Simulation summary

A (110)-oriented surface of TiNbMoZn (P4mm, tetragonal) (film 4.6 angstroms in thickness) was studied in BEEF-vdW, where its computed bandgap equals 0.00 eV.

Within MS-PBEl, the W_Sc defect (next to 2 As and 3 S) in Sc8As4S3 (C2/m, monoclinic) (substituted fraction x = 1/16) (remark: doubtful: it includes the strain energy of another functional's geometry) is found to have a substitutional energy of 4.89 eV.

A (0001) film of MoRu2 (about 13 Å thick, with Fe for the outermost Ru) was studied in DFT-r2SCAN, where its WF equals 4.43 eV.

Sb substituting for Ge (next to 2 Ge and 2 Si) in SiGe (R3) (1 in 16) was studied in DFT-HSE06 (remark: doubtful: it includes the strain energy of another functional's geometry), where its substitutional energy equals 0.61 eV.

Within HISS, a (001)-oriented surface of Sc6Ru5Co (Immm, orthorhombic) (film 20.0 angstroms in thickness) is found to have a computed bandgap of 0.00 eV.

When Y2O3 (Ia-3) is measured, the band gap is 5.6 eV (approximate). Within DFT (LDA), cubic Y2O3 (Ia-3, cubic) is found to have a computed max. energy gap near EF of 4.027 eV and a computed gap between the highest occupied and lowest unoccupied levels of 4.027 eV.

WAs (Cmcm, orthorhombic) was studied in DFT-r2SCAN, where its volume per atom equals 15.9 A^3/atom.

Within DD-r2SCANH, Cd6SSe3Te2 (Pm) is found to have a computed max. energy gap near EF of 1.232 eV and a computed gap between the highest occupied and lowest unoccupied levels of 1.232 eV.

Within DFT-r2SCAN, the neutral Nb_Ta defect in Ti2TaNbC4 (Pmmm, orthorhombic) (32-atom supercell) is found to have an average displacement of first-nearest-neighbor atoms away from the defect site of 0.011 angstrom and a largest displacement magnitude among host-lattice atoms of 0.011 angstrom.

Within DFT-PBEsol, a neutral H interstitial in Sn3Ge3Si (Cm) (42-atom cell) is found to have a density of states within about 0.4 eV of the Fermi energy of 0.155 states/eV per atom.

The Fe_Cu defect in Ca3Ni4Cu4 (I-42m, tetragonal) (substituted fraction x = 1/12) was studied in r2SCAN+rVV10, where its substitutional energy equals 0.72 eV.

The P_Se defect (site 9 of 10) in TaTi2Sn2Se10 (P3m1, trigonal) (substituted fraction x = 1/30) was studied in rVV10, where its density of states within about 0.4 eV of the Fermi energy equals 0.451 states/eV per atom.

SrLaTeSe (R3m, rhombohedral) was studied in DFT-PBEsol, where its density of states within about 0.2 eV of the Fermi energy equals 0.466 states/eV per atom, its Fermi-surface average of vF equals 4.973 10⁵ m/s, its isotropic shear modulus μ (Hill approximation) equals 28.89 GPa, its E_VRH equals 73.30 GPa, its elastic stiffness c11 equals 89.77 GPa and its elastic stiffness c12 equals 26.50 GPa.

SrAgBi (F-43m, cubic) was studied in PET-MAD-S 1.6 (machine-learned potential), where its E_form equals -0.65 eV atom⁻¹.

Bi substituting for Zn in KZnB3O6 (P-1) (1 in 4) was studied in DFT-PBEsol, where its substitutional energy equals 2.61 eV.

Within DFT-PBEsol, the neutral V_As defect (site 1 of 3) in In5GaAs3Sb3 (Cm, monoclinic) (36-site supercell, all Δμ = 0 relative to the elemental phases) (remark: doubtful) is found to have a defect formation enthalpy ΔHf of 1.87 eV.

AgPSe (Pnma) was studied in DFT-r2SCAN, where its E_form equals -0.08 eV atom⁻¹.

A (10-10)-oriented surface of Ni5Al (P-62m, hexagonal) (film 3.7 angstroms in thickness) was studied in r2SCAN+rVV10, where its density of states within about 0.2 eV of the Fermi energy equals 0.891 states/eV per atom, its DOS spin polarization near EF equals -57.57 % and its largest atomic spin magnetic moment equals 0.701 Bohr magnetons.

The (001) surface of GeO2 (C2/m) (15.1 Å film) was studied in AM05 (remark: doubtful: it includes the strain energy of another functional's geometry), where its surface energy γ equals 0.52 J/m².

Within rVV10, the S_I defect (site 1 of 2) in H2I3 (Fdd2, orthorhombic) (substituted fraction x = 1/18) (remark: doubtful) is found to have a substitutional energy of 0.87 eV.

Within BEEF-vdW, the neutral V_Si defect in Hf3C2Si (P63/mmc, hexagonal) (36-atom supercell) is found to have a density of states within about 0.4 eV of the Fermi energy of 0.283 states/eV per atom.

A neutral O vacancy (site 3 of 4) in Na4TiO4 (P-1) (36-atom cell, from the pure elements) was studied in DFT-PBEsol, where its defect formation enthalpy ΔHf equals 5.61 eV.

Within PET-MAD-S 1.6 (machine-learned potential), a freestanding sheet of AgP2F12 (P-1, triclinic) (layer number N = 1) (remark: doubtful: it includes the strain energy of another functional's geometry) is found to have an E_form of -2.46 eV atom⁻¹.

The Sn_Ge defect in Mg3IrGa3Ge2 (P31m, trigonal) (substituted fraction x = 1/6) was studied in DFT-r2SCAN, where its density of states within about 0.4 eV of the Fermi energy equals 0.319 states/eV per atom.